Within rev-vdW-DF2//r²SCAN+rVV10, the reaction O-Al(NMe2)2* + H2O → O-Al(NMe2)(OH)* + HNMe2 (co-reactant's ligand exchange; following O-H* + Al(NMe2)3 → O-Al(NMe2)2* + HNMe2; the grafted Al is bonded to one O and one OH of the surface) on α-cristobalite SiO2(101) at a hydroxyl coverage of 4.9 nm⁻² (one OH per silanol Si) (A_cell = 1.63 nm²) (remark: not checked against measurements; includes a rearrangement after desorption; other bonds change too) is found to have an energy of desorption of the volatile reaction product of -0.48 eV.